Simulation summary

Sb(C$_2$H$_4$NO$_2$)(OH)$_5$⁻ (aq), octahedral, singlet, ligand bound by 1 amine N; ligand, in any protonation state: glycinate / B3LYP-D4/C-PCM with no outer waters / highest harmonic frequency 3775 cm-1
aqueous [Y(C2HO4)(H2O)6]²⁺, square antiprismatic, singlet, ligand bound by 2 carboxyl O, protonated at carboxyl O; ligand, in any protonation state: oxalate / B3LYP-D4/C-PCM with no outer waters / highest harmonic frequency 3836 cm-1
aqueous [WO2(C3H3O4)2(OH)]⁻, distorted octahedral, singlet, ligand bound by 3 carboxyl O, protonated at carboxyl O ×2; ligand, in any protonation state: malonate / B3LYP-D4/C-PCM with no outer waters / highest harmonic frequency 3669 cm-1
aqueous [In(C5H7O2)2(H2O)2]⁺, octahedral, singlet, ligand bound by 4 carbonyl O; ligand, in any protonation state: acetylacetonate / B3LYP-D4/C-PCM with no outer waters / highest harmonic frequency 3806 cm-1
[Ce(C$_{10}$H$_{12}$N$_2$O$_8$)(H$_2$O)$_2$](aq), distorted dodecahedral, singlet, ligand bound by 2 amine N and 4 carboxyl O; ligand, in any protonation state: ethylenediaminetetraacetate / B3LYP-D4/C-PCM with no outer waters / highest harmonic frequency 3825 cm-1
aqueous [CuI2(H2O)]⁻, distorted trigonal planar, singlet / B3LYP-D4/C-PCM with no outer waters / highest harmonic frequency 3835 cm-1
[Ag(C$_2$H$_7$NO)$_2$]+ in water, distorted T-shaped, singlet, ligand bound by 1 alcohol OH and 2 amine N, protonated at alcohol O and coordinated alcohol O; ligand, in any protonation state: ethanolamine / B3LYP-D4/C-PCM with no outer waters / highest harmonic frequency 3776 cm-1
[Ru(SO$_4$)$_2$(H$_2$O)$_4$]2- (solvent: water), octahedral, singlet, ligand bound by 2 sulfuryl O; ligand, in any protonation state: sulfate / B3LYP-D4/C-PCM with no outer waters / highest harmonic frequency 3786 cm-1
aqueous [Zr(C9H6NO)(OH)3(H2O)], distorted octahedral, singlet, ligand bound by 1 phenolic O and 1 ring N; ligand, in any protonation state: 8-hydroxyquinolinate / B3LYP-D4/C-PCM with no outer waters / highest harmonic frequency 3852 cm-1
Sn(C$_6$H$_4$O$_2$)(OH)⁻ (aq), distorted trigonal pyramidal, singlet, ligand bound by 2 phenolic O; ligand, in any protonation state: catecholate / B3LYP-D4/C-PCM with no outer waters / highest harmonic frequency 3793 cm-1
aqueous [Ag(CH2N5)2]⁻, linear, singlet, ligand bound by 2 ring N; ligand, in any protonation state: 5-aminotetrazolate / B3LYP-D4/C-PCM with no outer waters / highest harmonic frequency 3650 cm-1
[Hf(C$_2$H$_3$O$_2$)(OH)$_2$(H$_2$O)$_4$]+ in water, distorted dodecahedral, singlet, ligand bound by 2 carboxyl O; ligand, in any protonation state: acetate / B3LYP-D4/C-PCM with no outer waters / highest harmonic frequency 3831 cm-1